First-principles data

BaSrIr2N2 (space group P-4m2), 193Ir Mössbauer spectrum by DFT (r2SCAN) => quadrupole splitting (Ir) -8.55 mm/s, field gradient Vzz (Ir) -55.4 ×10²¹ V/m², field gradient's asymmetry (Ir) 0.08
NbCoRhPd (space group Pmmm) by r²SCAN+SOC => orbital moments (spins along c, Nb) 0.000 μB, orbital moments (spins along c, Co) 0.061 μB